When the aqueous-phase deprotonation [Cr(C3H4N2)(H2O)5]³⁺ → [Cr(C3H4N2)(OH)(H2O)4]²⁺ + H⁺ (ligand, in any protonation state: pyrazole) is calculated with r2SCAN-D4/SMD//B3LYP-D4 with no outer waters and a literature proton hydration energy (remark: the same calculation in ωB97M-V/SMD missed its lab check; the method's mean absolute error on like measurements is 4.0 log units), the acidity constant pK_a at 25 °C is -4.8.
When the deprotonation of [NbO(C2O4)(OH)(H2O)2] to [NbO(C2O4)(OH)2(H2O)]⁻ and H⁺ in aqueous solution (ligand, in any protonation state: oxalate) is calculated with PBE0-D3(BJ)/SMD//B3LYP-D4 with 12 explicit outer waters (remark: the same calculation in ωB97M-V/SMD missed its lab check; the method's mean absolute error on like measurements is 2.2 log units), the acidity constant pK_a at 25 °C is -0.6.